First-principles data

crystal; system; method; remark; result
amorphous InGaZnO4 with a low mass density of 4.75 g cm⁻³; "O atom (of a hydroxyl; neighbours Zn at 2.11 Å (which has 4 O), In at 2.24 Å (5 O), Zn at 2.25 Å (4 O); H at 0.975 Å; 0.98 Å from the defect) at interstitial H (charge +1; as a hydroxyl; nearest metals Zn at 2.4 Å, Zn at 2.4 Å, Ga at 2.7 Å, In at 2.9 Å and Zn at 3.4 Å), 1 eV broadening, energy scale calibrated to ZnO's measured peak"; r²SCAN with half a core hole; "such values missed their lab check; a learned potential made the glass"; "onset of the O K-edge absorption (where the cross-section reaches 0.25 Mb) 533.18 eV; centroid of the O K-edge absorption (over 528 to 548 eV) 539.59 eV; peak energy of the O K-edge absorption (1st of 3 peaks) 536.4 eV; peak energy of the O K-edge absorption (2nd of 3 peaks) 539.0 eV; peak energy of the O K-edge absorption (3rd of 3 peaks) 540.7 eV"
Ru(0001) (clean surface); "tetrakis(dimethylamido)hafnium adsorbed on a full inhibitor layer of aniline (bound by aniline → C6H6N* + ½ H2; 1.9 per nm²), 1.57 nm² cell"; optB88-vdW//r²SCAN+rVV10; not checked against measurements; molecular adsorption energy (negative if bound) -1.19 eV